Formula, Symmetry, Theory, ΔE_f [eV per atom]
hexagonal FrDy2AlO5, "P-6m2, #187", DFT (r2SCAN), -3.1
monoclinic Sc4N, "P2/m, #10", DFT (r2SCAN), -0.8
monoclinic Ga2TiS5, "P2/c, #13", r2SCAN+rVV10, -1.0
orthorhombic Sr2YAlO5, "Fmmm, #69", DFT (r2SCAN), -3.3
(NH4)2KSiF7, P212121, DFT (r2SCAN), -1.9
trigonal NiPd2, "P-3m1, #164", r2SCAN+rVV10, 0.0
monoclinic Ag4ZnS3, "P2_1, #4", r2SCAN+rVV10, -0.3
monoclinic Cu4WSe5, "Cm, #8", r2SCAN+rVV10, -0.3
ST12 Ge, -, HSEsol, 0.2
orthorhombic Na3Ni7Al6O24, "Amm2, #38", DFT (r2SCAN), -1.9
orthorhombic Mn2HfSe4, "Cmmm, #65", DFT (r2SCAN), -1.2
monoclinic CrNbO5, "P2_1/c, #14", r2SCAN+U+rVV10, -2.3